Calculated properties

With r2SCAN+rVV10, we obtain for the (0 0 1) surface of monoclinic K2O4W (space group C2/m, monoclinic) (remark: about 2.0 eV less on a face of like energy) an E_vac − E_CBM (semilocal DFT) of 1.80 eV and an ionization potential (semilocal DFT) of 7.00 eV. Calculations on the (0001) surface of 1T-HfS2 with r2SCAN+rVV10 yield an E_vac − E_CBM (semilocal DFT) of 5.27 eV and an ionization potential (semilocal DFT) of 6.35 eV. Calculations on the (0 2 1) surface of monoclinic GdO9V3 (space group P21/m, monoclinic) with r2SCAN+rVV10 (remark: the crystal distorts in a learned potential) yield an E_vac − E_CBM (semilocal DFT) of 6.48 eV and an ionization potential (semilocal DFT) of 7.68 eV. With r2SCAN+rVV10, we obtain for the (1 0 0) surface of alpha-MoNa2O4 (remark: about 0.7 eV more on a face of like energy) an E_vac − E_CBM (semilocal DFT) of 1.99 eV and an ionization potential (semilocal DFT) of 6.86 eV. Calculations on the (110) surface of MgCdSi2P4 (space group I-4) with r2SCAN yield an E_vac − E_CBM (semilocal DFT) of 3.96 eV and an ionization potential (semilocal DFT) of 5.68 eV. Calculations on the (1 0 0) surface of monoclinic GeO5Sc2 (space group C2/c, monoclinic) with r2SCAN (remark: about 0.8 eV more on a face of like energy) yield an E_vac − E_CBM (semilocal DFT) of 1.94 eV and an ionization potential (semilocal DFT) of 6.91 eV. Calculations on the (0001) surface of rhombohedral I6Li2Tc (space group R-3, rhombohedral) with r2SCAN+rVV10 yield an E_vac − E_CBM (semilocal DFT) of 5.17 eV and an ionization potential (semilocal DFT) of 6.36 eV. Calculations on the (110) surface of Sc2TiO5 (space group Cmc21) with r2SCAN yield an E_vac − E_CBM (semilocal DFT) of 2.98 eV and an ionization potential (semilocal DFT) of 6.70 eV. With r2SCAN+U+rVV10, we obtain for the (0001) surface of BaMnTeO6 (space group P312) (remark: about 2.7 eV more on a face of like energy) an E_vac − E_CBM (semilocal DFT) of 1.18 eV and an ionization potential (semilocal DFT) of 4.18 eV. With r2SCAN+rVV10, we obtain for the (1 1 0) surface of monoclinic KNaO3Ti (space group C2/c, monoclinic) an E_vac − E_CBM (semilocal DFT) of 0.01 eV and an ionization potential (semilocal DFT) of 4.18 eV. With r2SCAN+rVV10, we obtain for the (1 1 -1) surface of monoclinic AlF4Li (space group P21/c, monoclinic) an E_vac − E_CBM (semilocal DFT) of 1.50 eV and an ionization potential (semilocal DFT) of 10.30 eV. Calculations on the (1 0 -1) surface of triclinic GaLiMo2O8 (space group P-1, triclinic) with r2SCAN+rVV10 (remark: about 0.5 eV more on a face of like energy) yield an E_vac − E_CBM (semilocal DFT) of 4.70 eV and an ionization potential (semilocal DFT) of 8.43 eV. With r2SCAN+rVV10, we obtain for the (10-10) surface of wurtzite ClLi an E_vac − E_CBM (semilocal DFT) of 1.30 eV and an ionization potential (semilocal DFT) of 7.94 eV. Calculations on the (0 1 0) surface of orthorhombic AlK2LiP2 (space group Ibam, orthorhombic) with r2SCAN+rVV10 yield an E_vac − E_CBM (semilocal DFT) of -0.55 eV and an ionization potential (semilocal DFT) of 1.84 eV. Calculations on the (1 0 0) surface of tetragonal BaCu2O2 (space group I41/amd, tetragonal) with r2SCAN yield an E_vac − E_CBM (semilocal DFT) of 1.88 eV and an ionization potential (semilocal DFT) of 3.48 eV. Calculations on the (11-20) surface of rhombohedral CdGa4SSb4 (space group R3m, rhombohedral) with r2SCAN+rVV10 yield an E_vac − E_CBM (semilocal DFT) of 4.13 eV and an ionization potential (semilocal DFT) of 4.63 eV.